vacancy-ordered double perovskite HfCs₂I₆; r²SCAN+rVV10; pressure derivative of the average refractive index (dn/dP): 85.91 10⁻³ per GPa; maximum stress-optic coefficient: 39.51 per TPa; maximum M_2 (longitudinal acoustic mode): 207.81 10⁻¹⁵ s³/kg; maximum n⁷p²/(ρv) for Brillouin scattering: 892 10⁻⁹ m² s/kg
GeIr2Se3 (R-3), no spin; r²SCAN+rVV10; formation energy: -0.30 eV per atom
Ga2S3 (Imm2); r2SCAN; ε_∞: 5.47; minimum optical phonon frequency at q = 0: 87 cm⁻¹; frequency of the highest optical mode at the Γ point (LO–TO splitting included): 442 cm⁻¹ [observed: Ga2S3 (γ, F-43m): electronic permittivity = 5.8 (298 K, infrared reflectivity)]
Li₄Hg₃Sn intermetallic (Im3̄m, #229); r2SCAN; magnetic moment per atom: 0.00 Bohr magnetons per atom
YIrH4 (Cmcm); PBEsol; formation energy: -0.52 eV per atom
rubidium titanium tungsten oxide (Rb₂TiWO₆) (R3m, #160); r2SCAN; volume: 13.1 Å^3/atom
CaPdSn₂ intermetallic (Cmcm, #63); r2SCAN; phonon-limited resistivity along the most conductive direction at 300 K: 17.57 μΩ cm; maximum-to-minimum directional resistivity ratio: 1.25; r2SCAN electron-phonon resistivity at 77 K in the Ziman approximation: 4.09 μΩ cm; temperature coefficient of the phonon-limited resistivity at 300 K in r2SCAN: 0.345 % per K; Drude relaxation time at 300 K (r2SCAN): 10.8 fs; r2SCAN plasma frequency: 4.77 eV
ThSbTe (P4/nmm, #129); r²SCAN+rVV10; formation energy: -1.23 eV per atom
TlZnMoO₅H (Pnma, #62); r2SCAN; volume: 13.7 Å^3/atom
CsICl₂ (R3̄m, #166); DD-r²SCANH with spin-orbit coupling; DD-r2SCANH minimum direct gap minus fundamental gap: 0.23 eV
TaScO₃F₂ (Pc, #7); r2SCAN; ρ_calc: 5.69 g cm⁻³; decomposition energy ΔE_d (compound minus competing phases): 43 meV/atom; cohesive energy: 6.78 eV per atom
Sc₂RuIr intermetallic (Fm3̄m, #225); r2SCAN; twice the first moment of the Eliashberg function α²F(ω) in r2SCAN: 91 meV²; electron-phonon-coupling-weighted log-average phonon energy: 19.7 meV
KPO3 (P21/c); r2SCAN; formation energy: -2.45 eV per atom [observed: KPO3 (monoclinic, P21/c): formation enthalpy = -1246 kJ/mol, or -2.583 eV/atom]
Pd₂SbI₂ (R3m, #160); r²SCAN+rVV10; formation energy: -0.38 eV per atom
zirconium tin oxide (ZrSnO₄) (Cmmm, #65); r2SCAN; magnetic moment per atom: 0.00 Bohr magnetons per atom
CsAu (Fm-3m); r²SCAN, averaged at 300 K; average hole effective mass: 0.85 m_0
La₂Si₆O₁₅ (P6₃/m, #176); r²SCAN, of the electrons alone, at long wavelengths; optical refractive index: 1.654; birefringence δ: 0.012
Tl3Ag2Te6 (I4/mmm); r²SCAN+rVV10; width of the energy window where the principal components of Re ε differ in sign: 1.09 eV; chroma in the L*a*b* color space: 17; lightness in CIE L*a*b* colour space: 68; a* (+ red, − green): 13; CIE b*: 10; lowest plasma energy E_p over electric-field directions: 0.46 eV
MgMoF6 (R-3); r²SCAN+U; formation energy: -3.17 eV per atom
alpha-V₂O₅; r2SCAN; highest hole effective mass in any crystal direction: 11.94 m_0; separation ΔE between the top valence band and the next lower band at the hole band edge: 0.02 eV; smallest splitting between the lowest and next conduction bands near the conduction band minimum: 0.00 eV; smallest energy separation to the next band among states near the valence band maximum: 0.00 eV; conduction-band complexity factor: 1.1
lanthanum bismuth sulfide (La₄Bi₂S₉) (Pnma, #62); r²SCAN, of the electrons alone, at long wavelengths; birefringence δ: 0.054; optical refractive index: 2.926
barium cadmium tungsten oxide (Ba₂CdWO₆) (I4/m, #87); a calculation of effective masses (r²SCAN on HSE06's structure, without spin-orbit coupling); energy separation between the VBM and the opposite-spin valence band edge: 0.00 eV
Ni2SnP (Pnma); PBEsol, at 300 K with vibrations; PBEsol volume at 300 K including vibrational effects: 14.44 Å^3/atom
gold zirconium nitride (AuZrN₂) (P6₃/mmc, #194); r2SCAN (remark: the magnetic order is undecided); largest atom-resolved magnetic moment: 0.05 μ_B; magnetic polarization J: 0.03 T; absolute value of the spin polarization at E_F: 2 %; E(lowest non-FM order) − E(FM): 0.0 meV per magnetic atom